DFT results

HSE06 run on strontium indate (SrIn2O4) (Pnma), Sr(In), 4c lattice site at (0.07, 0.25, 0.39) in reduced coordinates finished: 300 K emission peak width (FWHM) for capture of a CBM electron by the 0 charge state = 0.59 eV
r2SCAN with HSE06 band edges run on TaRuAs (F-43m), V(As), under the most favorable growth conditions for the defect finished: defect formation enthalpy with the Fermi energy at midgap = 4.41 eV
r2SCAN run on monoclinic Cu2SiS3 (Cc), (201) surface, ending in Cu (out of CuS) over S (out of SiS), Cu, CuS and SiS, from the bulk band edges finished: CBM depth below vacuum = 3.98 eV
r2SCAN run on (110)-oriented double perovskite Ba2MgMoO6 surface, 2 O termination above Ba2MgMoO2, from the bulk band edges finished: CBM depth below vacuum = 3.63 eV
HSE06 run on α-As2Te3 (C2/m), (100) surface, ending in Te over As, from the bulk band edges finished: valence band maximum below the vacuum level = 4.95 eV
r2SCAN run on (111)-oriented PbFCl-type NdSeF surface, Nd termination above Se finished: γ_surf = 0.69 J/m2
r2SCAN with HSE06 band edges run on alpha-Mg2V2O7 (P21/c), V vacancy, site 4e at 0.36 0.74 0.03 (remark: further charges may be stable) finished: (−1/−3) level relative to the valence band maximum = 3.93 eV, (−1/−3) level's depth below the conduction band minimum = 0.85 eV, (−3/−5) level relative to the valence band maximum = 4.60 eV, (−3/−5) level's depth below the conduction band minimum = 0.18 eV
r2SCAN run on zirconium monotelluride (ZrTe) (P-6m2), (0001) surface plane, half a layer of Te termination above Zr finished: γ_surf = 1.37 J/m2
r2SCAN with HSE06 band edges run on Pr2(HPO3)3·H2O (P21/c), Mg on Pr's site, site 4e at 0.32 0.08 0.27, in equilibrium with the phases into which the crystal would decompose (remark: further charges may be stable) finished: defect formation enthalpy with the Fermi energy at midgap = 1.39 eV
PBE0 run on beta-silicon nitride (P63/m), V(Si)–P(Si) complex (remark: the host may rearrange around P_Si–v_Si(+1); P_Si–v_Si can rearrange into a lower defect; v_Si can rearrange into a lower defect) finished: complex binding energy for P(Si)⁺¹ + V(Si)⁰ ⇌ (P(Si)-V(Si))⁺¹ (energy released on pairing) = 0.58 eV
r2SCAN with HSE06 band edges run on ordered BeTe0.6Se0.4 (I-4m2), Sb(Te), Wyckoff position 2c at (0, 0.5, 0.25), growth conditions giving the defect its lowest formation energy (remark: further charges may be stable) finished: formation energy (charge 0, Fermi level at VBM) = 1.08 eV, formation energy (charge -1, Fermi level at VBM) = 1.92 eV
r2SCAN+U run on johannsenite (CaMnSi2O6), (010) surface plane, 2 O termination above Ca, from the bulk band edges finished: valence band maximum below the vacuum level = 5.70 eV
r2SCAN run on (10-11)-oriented SrZn2N2 surface (P-3m1), Zn termination above N finished: γ_surf = 0.71 J/m2
HSE06 run on orthorhombic ZnSiN2 (Pna21), Cr on Zn's site finished: 300 K emission peak width (FWHM) for capture of a CBM electron by the +1 charge state = 0.62 eV
r2SCAN with HSE06 band edges run on Sr2ZnS3 (Pnma), S on Zn's site (remark: further charges may be stable) finished: 300 K emission peak width (FWHM) for capture of a CBM electron by the -1 charge state = 0.42 eV
r2SCAN run on Y2.25La0.75Ru (Pnma), random solid solution (remark: The cell didn't keep the structure that is given, since the atoms of one kind of site moved 0.22 Å together, so its values are those of a distorted form) finished: E_form = -0.27 eV atom⁻¹